Simulation summary

zincblende gallium arsenide(110), slab thickness = 8.1 Å | r2SCAN meta-GGA | EA 3.88 eV; vs lab value: electron affinity = 4.07 eV (single crystal, (110) face, photoelectric threshold minus gap)
TiMoCu2 [Pmn21], (100) surface, 4.4 Å film | EAM (force field) | surface energy per unit area 1.43 J m⁻²
Au₉Cd₃SnPb₂ [R3, no. 146] | revPBE | enthalpy of formation -0.05 eV/atom
MgCdZn₂Sn₂O₈ [C2/m, no. 12] | SevenNet-l3i5 (machine-learned potential) | enthalpy of formation -1.55 eV/atom
HfTiSe₄(010) [Pc, no. 7], slab thickness = 19.4 Å | HSEsol | calculated electronic band gap 0.84 eV
boron nitride [Fmm2, no. 42], sheet, number of layers: 5 | rev-vdW-DF2 | average distance from each atom to its closest neighbor 1.449 Å | thickness between the outermost atoms 13.07 Å | mean spacing of neighbouring layers 3.266 Å
strontium hexaboride [Pm3̄m, no. 221] | PET-OMat-S (machine-learned potential) | atomic volume 10.5 A^3/atom
Ag₂HgSiTe₄(100) [I4̄2m, no. 121], slab thickness = 9.4 Å | rev-vdW-DF2 | EA 4.78 eV
rocksalt lutetium monoselenide(110), slab thickness = 11.9 Å | PBE+D4 | workfunction 3.30 eV
niobium oxytrichloride [P4̄2₁m, no. 113], N atom occupying an O lattice site, 12.5% N substitution | DFT (PBEsol) | net spin magnetisation per cell 1 μ_B | max. atomic spin moment ms 0.755 μ_B
HfTaCN [R3m, no. 160], neutral Hf-on-Ta antisite defect, 28 atoms per supercell | DFT (PBE) | average DOS within approximately ±0.4 eV of the Fermi level 0.269 states/eV per atom
YLuN₂ [P4/mmm, no. 123] | PET-OMat-S (machine-learned potential) | enthalpy of formation -1.85 eV/atom